{"compound": "rhombohedral MnTa4C5", "space_group": "R-3m", "method": "r²SCAN", "magnetic moment per atom [μB per atom]": 0.24}
{"compound": "hexagonal ZnNi5", "space_group": "P-62m", "system": "(10-10) slab", "method": "r²SCAN", "surface energy [J/m²]": 2.16}
{"compound": "monoclinic Nb5FeO14", "space_group": "C2/m", "method": "r²SCAN", "volume per atom [A^3/atom]": 13.6}
{"compound": "monoclinic RuFeSr2O6", "space_group": "C2/m", "method": "r²SCAN", "maximum on-site magnetic moment [Bohr magnetons]": 3.78, "magnetization [T]": 0.00, "energy gain of the FM state over the most stable alternative spin configuration [meV per magnetic atom]": -90}
{"compound": "rhombohedral RuMn3Si4", "space_group": "R3", "method": "r²SCAN", "elastic shear modulus [GPa]": 108, "Young's modulus (Y) [GPa]": 271}
{"compound": "NiSiN2", "space_group": "Pna21", "method": "r²SCAN", "magnetic moment per atom [μB per atom]": 0.00}
{"compound": "triclinic Mg6La3Sb7O28", "space_group": "P-1", "system": "(0 0 1) slab", "method": "r²SCAN", "surface energy [J/m²]": 1.24}
{"compound": "cubic ruthenium diselenide", "system": "(2 1 0) slab", "method": "r2SCAN+rVV10", "surface energy [J/m²]": 1.61}